DFT results

interstitial Cl in amorphous In-Ga oxide (In:Ga = 1:1), charge -1, as a chloride ion, with Cl bonded to In at 2.59 Å, In at 2.85 Å, In at 2.97 Å; r2SCAN (remark: a learned potential made the glass); largest harmonic vibrational wavenumber with only the defect atoms free to move 252 cm⁻¹; Bader partial charge on that chlorine -0.69 e